non-crystalline Ga-Zn oxide of metal composition Ga:Zn = 1:1, 14 O atoms (those within 4 Å of the defect) at an O vacancy (charge +2; the missing O was bonded to 1 Ga and 3 Zn; nearest metals Ga at 2.1 Å, Zn at 2.2 Å, Zn at 2.3 Å, Zn at 2.4 Å and Zn at 3.7 Å) / DFT-r2SCAN (remark: not checked against measurements; a learned potential made the glass; without the cell's charged background, about 0.2 eV higher per unit of positive charge) / mean initial-state O 1s binding-energy shift (relative to the same atoms without the defect) 0.45 eV
rutile GeO2, Tc_Ge defect, charge +1, spin 1, about C2h symmetry, nucleus: Ge with 6 O at 1.85 to 1.91 Å, 2.93 Å from the atom with the most spin, mean of 2 alike / DFT-HSE06 (remark: the ground state is unsure; the isotropic part lacks core polarization) / principal ⁷³Ge hyperfine value (smallest in size) -15.4 MHz / principal ⁷³Ge hyperfine value (middle in size) -15.4 MHz / principal ⁷³Ge hyperfine value (largest in size) -16.9 MHz
hydroxylated (101) face of α-cristobalite SiO2 with 4.9 OH nm⁻² present as single silanols, band of the O-H stretch of weakly hydrogen-bonded OH bonded to Si (the lower in wavenumber of 2 such; one mode per cell) at the reacting site before the step O-SiMe3* + HfCl4 → O-HfCl3* + SiMe3Cl (earlier: SiMe3(NMe2) binds at O-H and loses NMe2 as HNMe2), 1.6 nm² cell / DFT-PBEsol (remark: such values missed their lab check in r2SCAN+rVV10) / harmonic wavenumber 3506 cm-1
S-covered Mo(211) at a coverage of 16.5 S atoms/nm², starting from the clean surface, reaction S(g) → S(surface), 0.97 nm² cell / rev-vdW-DF2//r2SCAN+rVV10 (remark: r2SCAN+rVV10 missed its lab check; a rebuilt layer, which a real surface needn't reach; r2SCAN+rVV10's magnetism here may be an artefact) / mean reaction energy (from zero up to this coverage) -4.94 eV